NbWS2Te2, neutral S-on-Te antisite (next to 2 Nb and 1 W) in a sheet, 36-atom cell
functional: DFT-r2SCAN
separation of the outermost nuclei along the surface normal: 3.956 angstrom
mean outward relaxation of the nearest neighbours around the defect: -0.030 angstrom
maximum change in position of a host atom: 0.164 angstrom

Sn4GeS5Se5, neutral Se-on-S antisite defect (site 4 of 5) in a sheet, calculated in a cell of 30 atoms
functional: DFT-r2SCAN
separation of the outermost nuclei along the surface normal: 3.372 angstrom
mean outward relaxation of the nearest neighbours around the defect: 0.000 angstrom
maximum change in position of a host atom: 0.039 angstrom

Pt3PdSe8, neutral vacant Se site (next to 1 Pd and 2 Pt) in a sheet, calculated in a cell of 48 atoms
functional: DFT-HSE06
separation of the outermost nuclei along the surface normal: 2.687 angstrom
mean outward relaxation of the nearest neighbours around the defect: -0.012 angstrom
maximum change in position of a host atom: 0.075 angstrom

rhombohedral VSe2H (R3m), two-dimensional (2D) nanosheet, 2 layers thick
functional: r²SCAN+D3(BJ)
separation of the outermost nuclei along the surface normal: 9.941 angstrom
avg. interlayer spacing: 6.585 angstrom